| compound | system | theory | remark | result |
|---|---|---|---|---|
| bare p(2×2) reconstruction of Ge(100), dimers buckled | reaction Ti(OiPr)4 → Ti(OiPr)3* + OiPr* (dissociative adsorption), in-plane supercell area 1.28 nm² | RPBE//r2SCAN+rVV10 | not checked against measurements | adsorption energy before reaction (negative if bound) 0.41 eV; reaction energy (from the separated reactants to the product) 0.35 eV; reaction energy (from the separated reactants to the product, at the best site found) 0.80 eV |
| α-cristobalite SiO2(101) with 4.9 single silanols per nm² | reaction Sn-O-H* + SiCl4 → Sn-O-SiCl3* + HCl (next cycle's ligand exchange; following O-H* + SnCl4 → O-SnCl3* + HCl and then O-SnCl3* + H2O → O-SnCl2(OH)* + HCl and then O-SnCl2(OH)* + H2O → O-SnCl(OH)2* + HCl and then O-SnCl(OH)2* + H2O → O-Sn(OH)3* + HCl; the grafted Sn is bonded to one O and one OH of the surface), 1.63 nm² cell | RPBE//r2SCAN+rVV10 | not checked against measurements; the starting surface has a lower form | adsorption energy before reaction (negative if bound) 0.28 eV; reaction energy (from the separated reactants to the separated products) -0.09 eV; reaction energy (from the separated reactants to the separated products, at the best site found) -0.02 eV; reaction energy (from the separated reactants to the adsorbed products, before desorption) -0.08 eV; desorption energy of the gaseous product -0.01 eV |
| dimerized Si(100)-(2×1) with one terminal Si-Cl bond per dimer atom | etch step Cl2(g) → Cl (held as an anion, near the surface but with no covalent bond to it) + Cl (on the site's own Si and its neighbour Ge), with the surface's Si-Ge parted (the first reaction of Cl2 near the Si-Ge back bond of (*Ge)2(*GeCl)SiCl; Ge in place of three of the site's Si neighbours), A_cell = 1.18 nm² | RPBE//r2SCAN+rVV10 | not checked against measurements | adsorption energy before reaction (negative if bound) 0.11 eV; reaction energy (from the separated reactants to the product) 0.88 eV |
| NH₂/NH-terminated β-Si₃N₄(0001) (6.0 NH₂/nm², 6.0 NH/nm²) | etch step (*N)2SiF2 + PF3(g) → (*N)SiF3 + *N(PF2) (PF3 breaking the Si-N back bond; once the site has reacted with 1 HF; the site also has a dative bond to *NH2), A_cell = 1.50 nm² | HSE06-D3(BJ)//r2SCAN+rVV10 | not checked against measurements | adsorption energy before reaction (negative if bound) -0.41 eV |